Calculated properties

We ran r²SCAN+rVV10 on InNiCu$_2$Sn$_8$ [I4/mmm] and found that its electronic DOS in a window of about ±0.4 eV centered on the Fermi energy is 0.448 states/eV per atom. When Co4HfZrGe4 [Cmmm] is calculated with HSE06 hybrid DFT, the electronic DOS in a window of about ±0.4 eV centered on the Fermi energy is 0.335 states/eV per atom, the VRH shear modulus G is 99.76 GPa, the Hill-averaged Young's modulus is 253.7 GPa, the max. Γ phonon freq. (computed cell) is 349.6 cm^-1, the formation energy referenced to the I4/mmm phases of Co$_2$ZrGe$_2$ and Co$_2$HfGe$_2$ is -0.064 meV atom⁻¹ and the Poisson's ratio ν$_H$ in the Hill approximation is 0.271. When TaZrVN3 [P3] is calculated with r2SCAN meta-GGA, the electronic DOS in a window of about ±0.4 eV centered on the Fermi energy is 0.324 states/eV per atom. We ran rVV10 on TiSi$_5$Mo$_2$Ru$_4$ [I4/mmm] and found that its electronic DOS in a window of about ±0.4 eV centered on the Fermi energy is 0.520 states/eV per atom. When Co2CrS4 [P-42m] is calculated with rVV10, the electronic DOS in a window of about ±0.4 eV centered on the Fermi energy is 0.742 states/eV per atom, the spin polarisation in the vicinity of the Fermi level is 18.88 %, the VRH shear modulus G is 15.48 GPa, the Hill-averaged Young's modulus is 40.72 GPa, the C$_{11}$ is 126.6 GPa and the C$_{12}$ is 15.98 GPa. We ran r2SCAN meta-GGA on Nb$_5$TaC$_3$N$_3$ [P3m1] and found that its electronic DOS in a window of about ±0.4 eV centered on the Fermi energy is 0.389 states/eV per atom. When Nb$_2$CSeTe [Cm] is calculated with DFT-LDA, the electronic DOS in a window of about ±0.4 eV centered on the Fermi energy is 0.280 states/eV per atom. We ran GAM on Sr$_2$Ru$_4$Ge$_2$AsP [Amm2] and found that its electronic DOS in a window of about ±0.4 eV centered on the Fermi energy is 0.475 states/eV per atom and its formation energy referenced to the I4mm phases of SrRu$_2$GeP and SrRu$_2$GeAs is -1.524 meV atom⁻¹. We ran DFT-LDA on Pt$_8$B$_3$C [P4/mmm] and found that its electronic DOS in a window of about ±0.4 eV centered on the Fermi energy is 0.334 states/eV per atom. When Ta5VSe4 [Cmmm] is calculated with r²SCAN+rVV10 (remark: doubtful), the electronic DOS in a window of about ±0.4 eV centered on the Fermi energy is 0.491 states/eV per atom. We ran DFT (PBEsol) on Pd$_6$AgAu$_3$In$_2$ [Cm] and found that its electronic DOS in a window of about ±0.4 eV centered on the Fermi energy is 0.297 states/eV per atom, its VRH shear modulus G is 52.18 GPa, its Hill-averaged Young's modulus is 141.9 GPa, its Poisson's ratio ν$_H$ in the Hill approximation is 0.360, its longitudinal wave velocity of the polycrystalline aggregate is 4.198 km s⁻¹ and its aggregate shear-wave velocity V$_S$ is 1.965 km s⁻¹. When ZrTiAl2 [P4/mmm] is calculated with LAK, the electronic DOS in a window of about ±0.4 eV centered on the Fermi energy is 0.722 states/eV per atom. When YSi$_2$ [Fddd] is calculated with r2SCAN meta-GGA, the electronic DOS in a window of about ±0.4 eV centered on the Fermi energy is 0.413 states/eV per atom. We ran r²SCAN+D3(BJ) on AlIn2Se2S2 [C2/m] and found that its electronic DOS in a window of about ±0.4 eV centered on the Fermi energy is 0.211 states/eV per atom and its formation energy referenced to the C2/m phases of In$_3$Se$_2$S$_2$ and Al$_3$Se$_2$S$_2$ is 38.70 meV atom⁻¹. When FeIr$_2$Rh$_2$ [Cm] is calculated with r²SCAN+SOC (remark: not the ground state), the electronic DOS in a window of about ±0.4 eV centered on the Fermi energy is 0.923 states/eV per atom, the max. atomic spin moment m$_s$ is 3.244 μ_B and the largest orbital moment magnitude on any atom is 0.077 μ_B. When La$_3$Y$_3$Al$_2$C$_2$ [Fmmm] is calculated with LAK, the electronic DOS in a window of about ±0.4 eV centered on the Fermi energy is 0.431 states/eV per atom. We ran SCAN+rVV10 on FeN [I4/mmm] and found that its electronic DOS in a window of about ±0.4 eV centered on the Fermi energy is 0.769 states/eV per atom and its max. atomic spin moment m$_s$ is 3.201 μ_B. We ran r2SCAN meta-GGA on MgZn$_3$Zr$_4$Rh$_4$ [I4mm] (uniaxial [001] strain of -2.4%) and found that its electronic DOS in a window of about ±0.4 eV centered on the Fermi energy is 0.585 states/eV per atom, its energy relative to the unstrained structure is 4.175 meV atom⁻¹ and its uniaxial stress (tension positive) is -3.485 GPa. When cubic MgTi$_2$O$_4$ (biaxially strained by +3% in the (110) plane, cell otherwise fixed) is calculated with r²SCAN+rVV10, the electronic DOS in a window of about ±0.4 eV centered on the Fermi energy is 0.652 states/eV per atom. We ran r²SCAN+rVV10 on Ag$_8$BC$_3$ [Pm$\bar{3}$m] and found that its electronic DOS in a window of about ±0.4 eV centered on the Fermi energy is 0.488 states/eV per atom. When KTiF$_2$BrCl [I4/mmm] is calculated with DFT-LDA, the electronic DOS in a window of about ±0.4 eV centered on the Fermi energy is 0.411 states/eV per atom, the spin polarisation in the vicinity of the Fermi level is 92.41 % and the max. atomic spin moment m$_s$ is 0.953 μ_B. When Ca$_{10}$CuAg [I4/mmm] is calculated with HISS, the electronic DOS in a window of about ±0.4 eV centered on the Fermi energy is 0.782 states/eV per atom. When BaPtSn [P$\bar{6}$m2] is calculated with WC, the electronic DOS in a window of about ±0.4 eV centered on the Fermi energy is 0.822 states/eV per atom. We ran N12 on Ba$_3$Pd$_3$Zn$_3$GaSi$_2$ [Cm] and found that its electronic DOS in a window of about ±0.4 eV centered on the Fermi energy is 0.556 states/eV per atom.